DFT results

Pd₃P₂S₈ (palladium thiophosphate) in P3̄m1, under biaxial strain of -0.5% in the (0001) plane / rev-vdW-DF2 / calculated lowest direct bandgap: 1.490 eV
InN₂Sc in P4/mmm, [110] axis strained uniaxially by +1.2% / PBE / calculated lowest direct bandgap: 0.708 eV
CO₆Si₂ in C222 / PBE / calculated lowest direct bandgap: 6.110 eV
Bi₂O₃ (bismuth(III) oxide) in P3̄m1, at a pressure of 4.5 GPa / PBE0@PBE / calculated lowest direct bandgap: 3.087 eV; vs lab value: Bi2O3 (β, tetragonal, P-421c) at ambient pressure: band gap = 2.58 eV